HSE06-D3(BJ)//r2SCAN+rVV10 run on Si0.5Ge0.5(100)-(2×1), with one H on each dimer atom, etch step (*GeH)(*Si)2Si(OH) + H2O(g) → (*GeH)(*Si)Si(OH)2 + *SiH (H2O breaking the Si-Si back bond), at the Si that starts bonded to O at 1.66, Si at 2.35, Si at 2.36 and Ge at 2.47 Å, whose 2.36 Å bond breaks, 1.22 nm² cell (remark: its k-points omit Γ, so the gap may be too wide; one random arrangement of the alloy) finished: calculated Eg of the thin slab before reaction, surface states included = 2.01 eV, highest occupied level of the slab relative to the vacuum level before reaction = -5.20 eV, pre-reaction lowest unoccupied energy level of the slab with respect to vacuum = -3.19 eV, calculated gap between the highest occupied and lowest unoccupied levels of the thin slab at the TS, including surface states = 1.86 eV, calculated HOMO–LUMO gap of the thin slab with the reaction products adsorbed, including surface states = 2.14 eV
HSE06-D3(BJ)//r2SCAN+rVV10 run on Ge(111), with one H on each top Ge atom, etch step (*Ge)2GeF2 → the surface without it + GeF2(g) (GeF2 leaving; once the site has reacted with 1 HF), 1.25 nm² cell (remark: its k-points omit Γ, so the gap may be too wide; the saddle covers only part of the step; the saddle may be that of another motion) finished: calculated gap between the highest occupied and lowest unoccupied levels of the thin slab at the TS, including surface states = 0.55 eV
HSE06-D3(BJ)//r2SCAN+rVV10 run on a-SiO2 slab with a surface OH concentration of 4.1 per nm², reaction O-H* + O-InEt2* → (O)2InEt* + C2H6 (later ligand exchange; following O-H* + InEt3 → O-InEt2* + C2H6; the grafted In is bonded to one O and one OH of the surface), 1.45 nm² cell (remark: one patch of a glass that a learned potential made) finished: calculated thin-slab Eg including surface states prior to reaction = 5.36 eV, highest occupied level of the slab relative to the vacuum level before the reaction = -6.70 eV, lowest unoccupied energy level of the starting slab with respect to vacuum = -1.34 eV, calculated energy gap of the reacted thin slab including surface states once any gaseous product has left = 6.14 eV, highest occupied level of the slab relative to the vacuum level after the reaction and removal of any gaseous product = -7.99 eV, slab LUMO energy relative to vacuum after the reaction step (any gaseous product removed) = -1.85 eV
HSE06-D3(BJ)//r2SCAN+rVV10 run on amorphous Si3N4 with 4.3 NH2 and 4.3 NH per nm², etch step (*N)2(*NH)Si(OH) + H2O(g) → (*N)(*NH)Si(OH)2 + *NH (H2O breaking the Si-N back bond (to *N)), at the Si that starts bonded to O at 1.64, N at 1.71, N at 1.79 and N at 1.86 Å, whose 1.86 Å bond breaks, 1.16 nm² cell (remark: one patch of a glass that a learned potential made; one site of one small amorphous model; the surface is metastable, as it has a lower form) finished: calculated Eg of the thin slab before reaction, surface states included = 4.48 eV, highest occupied level of the slab relative to the vacuum level before reaction = -5.36 eV, pre-reaction lowest unoccupied energy level of the slab with respect to vacuum = -0.88 eV, calculated gap between the highest occupied and lowest unoccupied levels of the thin slab at the TS, including surface states = 4.39 eV